Simulation summary

SrCuAgGeS3Se in P1 by HISS (remark: doubtful: this method may have relaxed the cell to another structure than the given one) => calculated min. direct gap 2.593 eV
CuCNSe in #186, on the lattice of CuCNS by PET-OMat-S (machine-learned potential) (remark: without LO-TO splitting) => highest-frequency Γ mode without LO–TO splitting 2238 1/cm
InGa2AlN2As2 in Pm by GGA-PBEsol => lowest zone-centre optic mode frequency (negative when imaginary) 47.12 1/cm
ZrHfAlC in #164 by GGA-PBEsol => formation energy per atom -0.7 eV atom⁻¹